Calculated properties

| formula | space group | case | functional | Bader charge of the Er atom in charge state 0 [e] |
|---|---|---|---|---|
| zinc-blende AlP | F-43m | Er on Al's site | r²SCAN | 1.73 |